r2SCAN+rVV10 predicts that KCuSe$_{2}$ (#47) has a ΔH$_{f}$ of -0.65 eV atom⁻¹. r²SCAN gives Mn$_{2}$ZnN (#63) (spin polarisation off) a ΔH$_{f}$ of 0.17 eV atom⁻¹.